OsBr6Cl (C2/c, No. 15)
functional: r2SCAN+rVV10
energy above hull (E_hull): 91 meV atom⁻¹
cohesive energy: 2.49 eV/atom
ρ: 4.86 g/cc
DFT+SOC formation energy: -0.143 eV/atom

HfFeCoSi2 (I-4m2, No. 119)
functional: r²SCAN
average Bader volume of Hf: 13.3 Å³
average Bader volume of Fe: 12.9 Å³
average Bader volume of Co: 13.1 Å³
average Bader volume of Si: 13.4 Å³

C4H10N12O2 (Cc)
functional: r2SCAN+rVV10
ΔE_f: -0.01 eV/atom

LaSc4Ag5 (P4/mmm, No. 123)
functional: r²SCAN
shear modulus G: 31.0 GPa
Young's modulus: 82.4 GPa
Poisson ratio (ν): 0.33
ρ: 6.72 g/cc
bulk modulus under hydrostatic loading: 80.0 GPa
A^U: 0.61

TmCuIn (P-62m)
functional: r²SCAN
remark: metallic, and in good metals electrons carry most of the heat
B/G: 1.88
longitudinal speed of sound: 3.97 km s⁻¹
v_t: 2.22 km s⁻¹
v_m: 2.47 km s⁻¹
Debye temperature (Θ_D): 270 K
amorphous limit of the lattice thermal conductivity: 0.63 W/(m K)

GdP7 (P21/c, No. 14), 155Gd Mössbauer spectrum
functional: r²SCAN
Gd isomer shift relative to the SmPd3 source: 0.65 mm/s
signed quadrupole coupling constant (QCC) of Gd: 3.53 mm/s
gadolinium electric field gradient (V_zz): 8.01 ×10²¹ V/m²
EFG asymmetry parameter η at the Gd site: 0.85

MgZrRhIr (F-43m, No. 216)
functional: r²SCAN
absorption cross section per unit volume of a small sphere in water from 400 to 700 nm: 18 μm²/μm³
absorption cross section per unit volume of a small sphere in water from 700 to 1350 nm: 4.6 μm²/μm³

Tl2USnTe4 (P2/m)
functional: r2SCAN+rVV10 shifted to the HSE06 gap
b-axis refractive index at 589 nm: 3.23
n(589 nm) at 31° from the a axis: 4.12
index of refraction at 589 nm for light polarized 49° from the c-axis: 4.18

Li4NiHgSn2 (P-4m2, No. 115)
functional: r²SCAN
volume: 16.6 A^3/atom

C5H7N3O2S (P21/c)
functional: r2SCAN+rVV10
average Bader volume of C: 8.7 Å³
average Bader volume of H: 6.0 Å³
average Bader volume of O: 16.6 Å³
average Bader volume of N: 11.2 Å³
average Bader volume of S: 25.0 Å³

Ba2SrUO6 (R-3)
functional: r²SCAN
Ba 5p orbital occupancy per atom: 5.9
occupied Ba 5p band center relative to the valence band maximum: -10.81 eV
U 6d orbital occupancy per atom: 1.8
occupied U 6d band center relative to the valence band maximum: -2.67 eV
U 5f orbital occupancy per atom: 2.5
occupied U 5f band center relative to the valence band maximum: -1.52 eV

NaPaOSe2 (Cmcm, No. 63)
functional: r²SCAN
ΔE_f: -2.15 eV/atom